Calculated properties

crystal, space group, system, theory, remark, ¹⁷⁷Hf principal hyperfine coupling constant (smallest in magnitude) [MHz], ¹⁷⁷Hf principal hyperfine coupling constant (middle by magnitude) [MHz], principal component of A(¹⁷⁷Hf) with the largest absolute value [MHz]
monoclinic HfO2, P21/c, "C on O's site next to Ta on Hf's site, charge -2, spin 1/2, on the O site with 4 Hf at a mean 2.20 Å, about C1 symmetry, nucleus: Hf with 7 O at 2.05 to 2.26 Å, 3.43 Å from the atom with the most spin", HSE06, hardly checked against measurements for such a metal; the isotropic part lacks core polarization, 13.5, 13.9, 14.5
HZO, Pc, "tungsten-on-hafnium substitution adjacent to an yttrium-on-hafnium substitution, polar orthorhombic phase, Hf and Zr in alternate (001) planes, charge 0, spin 1/2, about C1 symmetry, nucleus: Hf with 7 O at 2.08 to 2.22 Å, 3.75 Å from the atom with the most spin", HSE06, hardly checked against measurements for such a metal; the isotropic part lacks core polarization, 1.32, 1.43, 2.12